monoclinic Ge3N8Si3 (space group Pm) by PET-OMat-S (machine-learned potential) -> enthalpy of mixing ΔH_mix from the P63/m end members Si3N4 and Ge3N4 14.38 meV per atom